Simulation summary

Q: What does HSE06 give for an Al vacancy near the interface of Si3N4 on the polar faces of Al0.25Ga0.75N (5.8 Å into the Al0.25Ga0.75N from interface 1, the metal face, (0001), of Al0.25Ga0.75N against Si3N4, at a site bonded to 4 N) (remark: one site in one model; this method missed its lab check)?
A: The isotropic hyperfine coupling constant A$_{iso}$ of the 14N nucleus with the most spin density, charge state -1 is 18.9 MHz.

Q: What does PBEsol ΔSCF on r²SCAN geometries give for a Ti atom (bonded to 5 N at 2.06 to 2.14 Å and 1 O at 2.10 Å; bonded to the added O; 2.3 Å into the electrode from the electrode's outer plane) at interstitial O (0.3 Å into the electrode from the electrode's outer plane) in a stack of monoclinic HfO2(010) between TiN(001) electrodes with 7.5 more O per nm² (remark: atoms' shifts narrowly missed their lab check; one small model of the interface; includes a wider rearrangement of the stack; atoms move off their sites)?
A: The Ti 2p core-level shift relative to the same atom in the defect-free structure is -0.07 eV, the Ti 2p binding-energy shift excluding final-state screening, vs. the same atom with no defect is 0.11 eV and the screening part of the defect-induced Ti 2p core-level shift (same atom, with vs. without the defect) is -0.18 eV.